First-principles data

MgNi2Sn (space group Fm-3m) by RPBE => lattice constant a 6.243 Å; vs observed: a = 6.1 Å (L2_1)
wurtzite-type Al0.67Sc0.33N doped with hafnium on 2.08% of the cation sites and carbon on 2.08% of the anion sites, stress-free, one quasi-random Al31Sc16HfCN47 cell by PBEsol (remark: not checked against measurements) => lattice constant a 3.292 Å, lattice constant c 4.940 Å